* isolated Re atom on a suspended pristine 1H-MoS2 monolayer, adsorption site, 81-atom periodic sheet: r²SCAN+rVV10 highest filled level relative to the vacuum (on the atom's side) -5.19 eV, lowest empty level relative to the vacuum (on the atom's side) -4.51 eV
* one Y atom on free-standing monolayer 1H-MoS2 with a vacancy of one Mo and three of its S neighbours (cut from the upper face), where it lands from above, in a periodic sheet of 77 atoms: HSE06+rVV10 on r²SCAN+rVV10 geometries highest filled level relative to the vacuum (on the atom's side) -5.90 eV, lowest empty level relative to the vacuum (on the atom's side) -5.13 eV
* one K atom on free-standing monolayer 1H-WSe2 with one W vacancy, where it lands from above, in a periodic sheet of 80 atoms: HSE06+rVV10 on r²SCAN+rVV10 geometries highest filled level relative to the vacuum (on the atom's side) -4.39 eV, lowest empty level relative to the vacuum (on the atom's side) -3.69 eV
* one Cd atom on free-standing monolayer 1H-WSe2 with one W vacancy, where it lands from above, in a periodic sheet of 80 atoms: r²SCAN+rVV10 highest filled level relative to the vacuum (on the atom's side) -5.06 eV, lowest empty level relative to the vacuum (on the atom's side) -4.80 eV
* isolated Zn atom on a suspended pristine 1H-MoTe2 monolayer, adsorption site, 63-atom periodic sheet: HSE06+rVV10 on r²SCAN+rVV10 geometries highest filled level relative to the vacuum (on the atom's side) -5.32 eV, lowest empty level relative to the vacuum (on the atom's side) -3.79 eV
* single Pb adatom on a free-standing pristine hexagonal SiO2 bilayer, adsorption site, 84-atom periodic sheet: HSE06+rVV10 on r²SCAN+rVV10 geometries highest filled level relative to the vacuum (on the atom's side) -4.18 eV, lowest empty level relative to the vacuum (on the atom's side) -2.76 eV
* Bi adatom on free-standing 1H-WS2 monolayer with a WS_6 vacancy, one W removed with all six nearest S, adsorption site, 74-atom periodic sheet: r²SCAN+rVV10 highest filled level relative to the vacuum (on the atom's side) -5.58 eV, lowest empty level relative to the vacuum (on the atom's side) -5.41 eV
* one Li atom on a suspended 1H-MoS2 monolayer having a single upper-face S vacancy, with 2% biaxial tensile strain, landing site when arriving from above, periodic 80-atom sheet: HSE06+rVV10 on r²SCAN+rVV10 geometries highest filled level relative to the vacuum (on the atom's side) -5.69 eV, lowest empty level relative to the vacuum (on the atom's side) -4.46 eV
* free-standing h-BN monolayer with one six-membered ring removed, plus one Pd adatom, adsorption site, 66-atom periodic sheet: HSE06+rVV10 on r²SCAN+rVV10 geometries highest filled level relative to the vacuum (on the atom's side) -5.98 eV, lowest empty level relative to the vacuum (on the atom's side) -2.67 eV
* Pt adatom on a free-standing 1T-SnS2 monolayer containing a single top-layer S vacancy, landing site when arriving from above, periodic 47-atom sheet: r²SCAN+rVV10 highest filled level relative to the vacuum (on the atom's side) -7.03 eV, lowest empty level relative to the vacuum (on the atom's side) -4.94 eV
* one Pd atom on free-standing monolayer 1H-MoSe2 with a vacancy of one Mo and three of its Se neighbours (cut from the upper face), where it lands from above, in a periodic sheet of 77 atoms: HSE06+rVV10 on r²SCAN+rVV10 geometries highest filled level relative to the vacuum (on the atom's side) -5.71 eV, lowest empty level relative to the vacuum (on the atom's side) -4.74 eV
* isolated K atom on a suspended pristine 1H-WS2 monolayer, adsorption site, 81-atom periodic sheet: HSE06+rVV10 on r²SCAN+rVV10 geometries (remark: the spin state depends on the k-mesh) highest filled level relative to the vacuum (on the atom's side) -2.98 eV, lowest empty level relative to the vacuum (on the atom's side) -2.75 eV
* lone iridium atom on a free-standing one-layer 1H-MoTe2 membrane with one missing Te atom in the top face, landing site when arriving from above, periodic 62-atom sheet: HSE06+rVV10 on r²SCAN+rVV10 geometries highest filled level relative to the vacuum (on the atom's side) -5.12 eV, lowest empty level relative to the vacuum (on the atom's side) -4.17 eV
* single Zr atom adsorbed on a free-standing 1H-MoS2 monolayer containing one substitutional Nb at one Mo site, adsorption site, 81-atom periodic sheet: HSE06+rVV10 on r²SCAN+rVV10 geometries highest filled level relative to the vacuum (on the atom's side) -4.11 eV, lowest empty level relative to the vacuum (on the atom's side) -3.69 eV
* Na/1H-MoS2 free-standing monolayer with a four-S vacancy cluster made of two adjacent empty columns (one Na atom), adsorption site, 77-atom periodic sheet: HSE06+rVV10 on r²SCAN+rVV10 geometries highest filled level relative to the vacuum (on the atom's side) -5.51 eV, lowest empty level relative to the vacuum (on the atom's side) -4.33 eV
* one Sb atom on free-standing monolayer 1H-MoTe2 with two Te vacancies, one in each face and as close as they can be, where it lands, in a periodic sheet of 61 atoms: r²SCAN+rVV10 highest filled level relative to the vacuum (on the atom's side) -5.00 eV, lowest empty level relative to the vacuum (on the atom's side) -4.77 eV
* one Rh atom on free-standing monolayer h-BN with a single B vacancy, where it lands, in a periodic sheet of 71 atoms: r²SCAN+rVV10 highest filled level relative to the vacuum (on the atom's side) -5.11 eV, lowest empty level relative to the vacuum (on the atom's side) -2.88 eV
* isolated Ag atom on a suspended pristine 1H-MoS2 monolayer, adsorption site, 81-atom periodic sheet: HSE06+rVV10 on r²SCAN+rVV10 geometries highest filled level relative to the vacuum (on the atom's side) -4.51 eV, lowest empty level relative to the vacuum (on the atom's side) -4.06 eV
* one Ru atom on a suspended 1H-MoS2 monolayer having a single upper-face S vacancy, with 4% biaxial tensile strain, landing site when arriving from above, periodic 80-atom sheet: HSE06+rVV10 on r²SCAN+rVV10 geometries highest filled level relative to the vacuum (on the atom's side) -6.00 eV, lowest empty level relative to the vacuum (on the atom's side) -4.79 eV
* isolated Fe atom on a suspended pristine 1T-HfSe2 monolayer, adsorption site, 48-atom periodic sheet: HSE06+rVV10 on r²SCAN+rVV10 geometries highest filled level relative to the vacuum (on the atom's side) -5.52 eV, lowest empty level relative to the vacuum (on the atom's side) -4.64 eV
* single Mn adatom on free-standing monolayer h-BN with one B monovacancy under 6% biaxial tensile strain, adsorption site, 71-atom periodic sheet: r²SCAN+rVV10 highest filled level relative to the vacuum (on the atom's side) -5.25 eV, lowest empty level relative to the vacuum (on the atom's side) -4.17 eV
* Rh adatom on free-standing 1H-MoS2 monolayer with a MoS_6 vacancy, one Mo removed with all six nearest S, adsorption site, 74-atom periodic sheet: r²SCAN+rVV10 highest filled level relative to the vacuum (on the atom's side) -5.75 eV, lowest empty level relative to the vacuum (on the atom's side) -5.57 eV
* one Sb atom on a free-standing trigonal-prismatic (1H) MoS2 monolayer missing two adjacent S atoms from its upper face, landing site when arriving from above, periodic 79-atom sheet: r²SCAN+rVV10 highest filled level relative to the vacuum (on the atom's side) -5.97 eV, lowest empty level relative to the vacuum (on the atom's side) -5.59 eV
* single Cu atom on free-standing monolayer 1H-WS2 with a single W vacancy, adsorption site, 80-atom periodic sheet: r²SCAN+rVV10 highest filled level relative to the vacuum (on the atom's side) -5.44 eV, lowest empty level relative to the vacuum (on the atom's side) -5.05 eV
* Zn adatom on a free-standing 1T-PtSe2 monolayer containing a single top-layer Se vacancy, landing site when arriving from above, periodic 47-atom sheet: HSE06+rVV10 on r²SCAN+rVV10 geometries highest filled level relative to the vacuum (on the atom's side) -5.62 eV, lowest empty level relative to the vacuum (on the atom's side) -4.66 eV
* single W atom on free-standing monolayer 1H-MoS2 with a single Mo vacancy, adsorption site, 80-atom periodic sheet: HSE06+rVV10 on r²SCAN+rVV10 geometries highest filled level relative to the vacuum (on the atom's side) -6.44 eV, lowest empty level relative to the vacuum (on the atom's side) -4.27 eV
* one Au atom on a suspended 1H-MoS2 monolayer having a single upper-face S vacancy, with 6% biaxial tensile strain, landing site when arriving from above, periodic 80-atom sheet: HSE06+rVV10 on r²SCAN+rVV10 geometries highest filled level relative to the vacuum (on the atom's side) -6.00 eV, lowest empty level relative to the vacuum (on the atom's side) -5.17 eV
* single Cu atom on suspended pristine single-layer 1H-WSe2, 6% biaxial tension applied, adsorption site, 81-atom periodic sheet: HSE06+rVV10 on r²SCAN+rVV10 geometries (remark: the spin state depends on the k-mesh) highest filled level relative to the vacuum (on the atom's side) -4.60 eV, lowest empty level relative to the vacuum (on the atom's side) -4.32 eV
* Sr adatom on free-standing 1H-MoS2 monolayer with a MoS_6 vacancy, one Mo removed with all six nearest S, adsorption site, 74-atom periodic sheet: r²SCAN+rVV10 highest filled level relative to the vacuum (on the atom's side) -5.28 eV, lowest empty level relative to the vacuum (on the atom's side) -5.05 eV
* single Ru adatom on a free-standing pristine hexagonal SiO2 bilayer, adsorption site, 84-atom periodic sheet: r²SCAN+rVV10 highest filled level relative to the vacuum (on the atom's side) -4.86 eV, lowest empty level relative to the vacuum (on the atom's side) -3.34 eV
* one Ag atom on free-standing monolayer 1T-PtS2 with one S vacancy in the upper face, where it lands from above, in a periodic sheet of 47 atoms: HSE06+rVV10 on r²SCAN+rVV10 geometries highest filled level relative to the vacuum (on the atom's side) -5.49 eV, lowest empty level relative to the vacuum (on the atom's side) -4.76 eV
* single Fe atom on free-standing monolayer 1H-WSe2 with a V_WSe3 vacancy complex (one W and three neighbouring Se, cut from the upper face), landing site when arriving from above, periodic 77-atom sheet: r²SCAN+rVV10 highest filled level relative to the vacuum (on the atom's side) -5.11 eV, lowest empty level relative to the vacuum (on the atom's side) -4.47 eV